formula  symmetry  system  measured  method  ionization potential [eV]
zinc-blende AlAs  F-43m  (110) surface, 10.0 Å film  AlAs (F-43m): ionisation energy = 6 eV  MS2  5.63
(11$\bar{2}$0)-oriented Hg2 Mg1 S3 surface  P3m1  8.2 Å film  -  GGA-PBEsol  5.87
(100)-oriented Al1 N1 O4 surface  I$\bar{4}$  4.6 Å film  -  PBE+D3  7.63
(11$\bar{2}$0)-oriented Al1 O3 Sc1 surface  R3c  5.1 Å film  -  GGA-PBEsol  6.41
(11$\bar{2}$0)-oriented La1 Mg2 O6 Ta1 surface  R$\bar{3}$  5.6 Å film  -  GGA-PBEsol  5.97
Cd2ZnS2Se  P3m1  (11-20) surface, 8.3 Å film  -  HSE06@PBE  6.61
Al1 N1  -  (001) slab, about 10 Å thick, with In for the outermost Al  -  GGA-PBEsol  2.02
BiSbSe3  C2/m  sheet, 2 layers  -  revPBE+D3(BJ)  5.29